First-principles data

optB86b-vdW gives a bilayer of WSSe (Se-W-S from the bottom) on MoSSe (S-Mo-Se from the bottom) in AbA AbA stacking (sites lettered from the bottom, anions in capitals, strained to a common lattice) (remark: not checked against measurements) a potential step ΔV (upper minus lower vacuum) of 40.1 mV.

HSE06-D3(BJ) on r²SCAN+rVV10 geometries predicts that 4L-MoS₂ (AbA BcB CaC AcA) (sites lettered from the bottom, anions in capitals) (remark: not checked against measurements) has a potential step ΔV (upper minus lower vacuum) of -102.6 mV and an out-of-plane 2D polarisation (positive upwards) of -0.908 pC/m.